DFT results

| formula | space group | theory | result | expt. |
|---|---|---|---|---|
| Pd₃Pt₃GeSi₂ | #174 | DFT (PBEsol) | electronic DOS in a window of about ±0.2 eV centered on the Fermi energy 0.185 states/eV per atom | - |
| SbB₇N₈ | #38 | rev-vdW-DF2 | E_form -0.68 eV per atom | - |
| TiMoN₂ | #164 | rSCAN | electronic DOS in a window of about ±0.2 eV centered on the Fermi energy 0.299 states/eV per atom; Fermi-surface average of vF 3.759 10⁵ m/s | - |
| AsI₃ | #148 | PBE+D3(BJ) | theoretical density 5.225 g/cm³; ⟨dNN⟩ 2.828 Å; a-axis lattice constant 7.081 Å; unit-cell edge length c 20.01 Å; average of the 6 shortest interatomic distances from the As site 2.869 Å | density = 4.73 g/cm³ (hexagonal, 298 K), a = 7.208 Å (BiI3 type) |